Calculated properties

Task: estimate the r²SCAN result for C4H7I2NSe2 in Cc.
Answer: Debye temperature from elastic constants 144.6 K

Task: estimate the GGA-PBEsol result for CsVAs2O7 in C2 ((010) biaxial strain, ε = +3%).
Answer: maximum site-projected spin moment 1.391 μ_B, strain energy 5.245 meV per atom and average in-plane normal stress (+ tensile, − compressive) 1.572 GPa

Q: What does r²SCAN give for La2CoCuO6 in R-3 (remark: doubtful)?
A: The net magnetic moment μ is 0.14 μB per atom.

Q: What does CAM-B3LYP give for W3S2Se2Te2 in P3m1?
A: The calculated VBM–CBM gap is 3.49 eV.

Q: What does TASK give for GaAlSb2 in Pmm2 (remark: doubtful)?
A: The CBM effective mass is 0.11 m₀.

Q: What does HSE give for stannite Cu2HgSiTe4 (under an applied pressure of 1 GPa)?
A: The calculated minimum direct band gap is 0.919 eV.

Q: What does r²SCAN give for K2Li2SrP2 in R-3m (under biaxial strain of -3% in the (0001) plane, other dimensions fixed)?
A: The mean nearest-neighbour (NN) spacing is 2.815 Å.

Q: What does MS2 give for Pb2SnHgTe4 in P2/m?
A: The DOS within ~0.2 eV of E_F is 0.254 states/eV per atom.